Simulation summary

| Crystal | System | Functional | Remark | Result |
|---|---|---|---|---|
| bare W(110) | O atom (in C4H10O2P; bonded to H and P, and to W of the surface) of reacted BuPO3H2 (split into C4H10O2P (on W) and OH (on W)), coverage 0.67 per nm² | RPBE ΔSCF on r2SCAN+rVV10 geometries | its lab check passed, but had no case like this; other products may be lower | O 1s BE (vs. E_F, one-point calibration to experiment) 532.97 eV |
| amorphous indium gallium zinc oxide with an atomic ratio of In:Ga:Zn = 3:1:2 | O atom (bonded to 3 In and 1 Zn; 3.92 Å from the defect) at an O vacancy holding two H (charge 0; as two H on metals; the missing O was bonded to 1 In and 2 Zn; nearest metals Zn at 2.0 Å, In at 2.0 Å, Zn at 2.3 Å, In at 3.2 Å and Ga at 3.5 Å) | HSE06 on r2SCAN geometries | such values missed their lab check; a learned potential made the glass | ¹⁷O quadrupole coupling C_Q (eQV_zz/h) -3.06 MHz |
| Ti(0001) with 0.8 Br per nm² on its terrace | etch step *Ti + *Br → TiBr(g) (the Ti is an adatom, and takes Br from the terrace), 1.19 nm² cell | RPBE//r2SCAN+rVV10 | not checked against measurements; its electronic state is in doubt; r2SCAN+rVV10's magnetism here may be an artefact | E_rxn to the adsorbed product state 0.00 eV |
| p(2×2)-O/Ir(111) (0.25 ML, fcc hollow) | N atom (bonded to 2 C and Ta; N-C 1.40 to 1.46 Å, N-Ta 2.07 Å; one of 3 alike) of intact adsorbed Ta(NMe2)5, coverage 0.98 per nm² | PBEsol ΔSCF on r2SCAN+rVV10 geometries | not checked against measurements; at best metastable, as a reacted form is lower | core-level N 1s binding-energy shift (relative to N bonded to 2 C and Ta in gaseous Ta(NMe2)5, a mean over 3 such atoms, after adding the adsorbate-free surface's work function) 0.55 eV |